Simulation summary

r²SCAN predicts that tetragonal LaY₂MgO (P4/mmm, #123) has a density of electronic states at εF of 0.69 per eV per atom.